{"formula": "Na2C6O4Br2·4H2O", "sg": "P-1, no. 2", "case": "electrons", "xc": "r2SCAN + SOC", "remark": "The undoped crystal's own electrons and holes change the coefficient by 10 μV/K or more up to 10¹⁸ per cm³ at 900 K, and the second set's often at heavier doping and lower temperature too. Those values hang on the gap, and on giving electrons and holes the same relaxation time. r2SCAN usually makes a gap too narrow. HSE06 gives these bands a gap of 2.34 eV; The electrons are so heavy that they may hop rather than move in bands, which the calculation assumes", "thermoelectric power at 900 K and a carrier density of 1e+18 cm⁻³ [μV/K]": -621, "thermoelectric power at 900 K and a carrier density of 1e+19 cm⁻³ [μV/K]": -544, "thermoelectric power at 900 K and a carrier density of 1e+20 cm⁻³ [μV/K]": -346, "thermoelectric power at 900 K and a carrier density of 1e+21 cm⁻³ [μV/K]": -137}
{"formula": "K3HSe2O8", "sg": "C2/c, no. 15", "case": "electrons", "xc": "HSE06 + SOC", "thermoelectric power at 900 K and a carrier density of 1e+18 cm⁻³ [μV/K]": -563, "thermoelectric power at 900 K and a carrier density of 1e+19 cm⁻³ [μV/K]": -366, "thermoelectric power at 900 K and a carrier density of 1e+20 cm⁻³ [μV/K]": -180}